Simulation summary

Y2Cu2O2SeS in Imma by DFT (r2SCAN) => calculated VBM–CBM gap 1.84 eV
monoclinic In2Al3As5 (indium aluminum arsenide) in Cm, monoclinic by hybrid DFT (HSE06) => calculated VBM–CBM gap 1.66 eV
rhombohedral Ti3W3Al2 intermetallic in R32, rhombohedral by r2SCAN+SOC => calculated VBM–CBM gap 0.00 eV
BaMgAsF in P4/nmm, (100) surface, 8.7 Å film by N12-SX => calculated VBM–CBM gap 1.92 eV
monoclinic PtTeSe4 in C2/m, monoclinic, two-dimensional structure, number of layers: 3 by HSE06+D3(BJ) (remark: doubtful) => calculated VBM–CBM gap 0.38 eV
rhombohedral ScBr3 (scandium bromide) in R-3, rhombohedral, two-dimensional structure, 1L by DFT (LDA) => calculated VBM–CBM gap 2.97 eV [measured: bulk ScBr3 (R-3): optical gap = 3.5 eV (p to d band edge, approximate, optical absorption)]
monoclinic ZnPSeS2 in C2/m, monoclinic by r2SCAN+D3(BJ) => calculated VBM–CBM gap 2.20 eV
monoclinic ScBi3O6 (scandium bismuth oxide) in P2_1/c, monoclinic, (010) face, 6.2 Å slab by hybrid DFT (HSE06) => calculated VBM–CBM gap 3.30 eV
orthorhombic BaAuGe2 (barium gold germanide) in Cmcm, orthorhombic by TASK => calculated VBM–CBM gap 0.00 eV
cubic CaF2 (calcium fluoride) in Fm-3m, cubic by HSEsol => calculated VBM–CBM gap 9.21 eV [measured: band gap = 12.0 eV (approximate value)]
orthorhombic BaYTeSeH in Pmmm, orthorhombic by DFT (r2SCAN) => calculated VBM–CBM gap 1.50 eV
Mn2Ag2AlS6 (manganese silver aluminum sulfide), (010) thin film, ~10 Å thick, indexed on the ordered crystal's axes by hybrid DFT (HSE06) (remark: doubtful: the cells may be in different spin or electronic states, so their differences needn't come from the stated change) => calculated VBM–CBM gap 0.58 eV
monoclinic IrPt2S6 (iridium platinum sulfide) in C2/m, monoclinic, two-dimensional structure, 1L by HSE06+D3(BJ) => calculated VBM–CBM gap 0.00 eV
Sc2Ni2Si in C2/c, (010) surface, 7.5 Å film by hybrid DFT (HSE06) => calculated VBM–CBM gap 0.00 eV
tetragonal TiIrCoGe (titanium iridium cobalt germanide) in I-4m2, tetragonal, (100) face, 9.6 Å slab by HISS => calculated VBM–CBM gap 0.00 eV
orthorhombic CaMg2Ir intermetallic in Cmcm, orthorhombic, (110) face, 11.7 Å slab by DFT (PBEsol) => calculated VBM–CBM gap 0.00 eV